Crystal, Symmetry, Case, Functional, Remark, Result
KHfO3, C2/m, "neutral O vacancy (3-fold site), 40-atom cell", hybrid DFT (HSE06), -, calculated largest eigenvalue gap in the neighborhood of the Fermi level 2.641 eV; calculated electronic gap between occupied and empty levels 2.641 eV
tetragonal LaHf2Ir2 (100), "I4/mmm, tetragonal", 6.7 Å thick film, vdW-DF, doubtful: it includes the strain energy of another functional's geometry, surface energy 1.78 J m-2
monoclinic SbAsSe4, "Cm, monoclinic", -, rev-vdW-DF2, -, heat of formation -0.14 eV atom⁻¹
AgCu2Al2, P4/mbm, "(100) surface, 10.7 Å film", DFT (r2SCAN), -, mean NN distance 2.542 Å; slab thickness between the outermost nuclei 9.353 Å; shortest interatomic distance 2.475 Å
orthorhombic Sr2Pd (001), "Pnma, orthorhombic", 14.5 Å thick film, hybrid DFT (HSE06), -, density of states within about 0.4 eV of the Fermi energy 0.497 states/eV per atom
cubic WN2, "Fd-3m, cubic", "phosphorus substituting for nitrogen (P(N)), 1/16 substitution", DFT (PBEsol), -, calculated electronic gap between occupied and empty levels 0.124 eV
CaTlI3, -, "mercury substituting for thallium (Hg(Tl)) in a sheet, 1/6 substitution", hybrid DFT (HSE06), -, calculated largest eigenvalue gap in the neighborhood of the Fermi level 2.065 eV; calculated electronic gap between occupied and empty levels 1.006 eV; net spin magnetic moment per cell 1 Bohr magnetons; largest on-site spin moment 0.395 Bohr magnetons
RaSnF6, R-3, "neutral He interstitial, 24-atom cell", EV93, -, calculated largest eigenvalue gap in the neighborhood of the Fermi level 5.936 eV; calculated electronic gap between occupied and empty levels 5.936 eV
Sc4CSe3, Cmmm, -, DFT (PBEsol), -, "density of states within about 0.4 eV of the Fermi energy 0.354 states/eV per atom; Voigt–Reuss–Hill shear modulus 67.67 GPa; Young's modulus (Voigt–Reuss–Hill average) 166.2 GPa; VRH Poisson's ratio 0.228; speed of sound (longitudinal, polycrystalline) 6.206 km/s; aggregate shear-wave velocity V_S 3.683 km/s"
monoclinic TiSn2S2Te4, "C2/m, monoclinic", -, PET-OMat-S (machine-learned potential), doubtful: it includes the strain energy of another functional's geometry, heat of formation -0.35 eV atom⁻¹
zinc-blende MgSe, "F-43m, cubic", "niobium substituting for magnesium (Nb(Mg)), 1/27 substitution", PBEsol+DMFT, -, largest persistent d-electron local moment in the paramagnet 2.725 Bohr magnetons; max. d-shell μ_inst 2.891 Bohr magnetons
orthorhombic TiV5CrMo, "Immm, orthorhombic", -, DFT (PBEsol), -, density of states within about 0.4 eV of the Fermi energy 1.437 states/eV per atom; TiV5Mo2–TiV5Cr2 mixing energy (I4/mmm endmembers as reference) 7.211 meV per atom